Calculations on substitutional bismuth on the carbon site (BiC) in silicon carbodiimide nitride (Si$_{2}$CN$_{4}$) (space group Aea2, #41) with r²SCAN (remark: this charge state isn't settled) yield a Bader charge of the Bi atom (defect charge +1) of 1.66 e.